Computed values

| Crystal | Space group | Functional | As-site V$_{zz}$ [×10²¹ V/m²] | As-site field-gradient asymmetry parameter | Absolute value of the nuclear quadrupole coupling constant of arsenic [MHz] | Maximum arsenic nuclear quadrupole resonance (NQR) frequency [MHz] | P-site V$_{zz}$ [×10²¹ V/m²] | P-site field-gradient asymmetry parameter |
|---|---|---|---|---|---|---|---|---|
| La$_4$AsPTe$_2$ | P2/m | r2SCAN+rVV10 | 0.97 | 0.10 | 7.28 | 3.65 | 0.38 | 0.09 |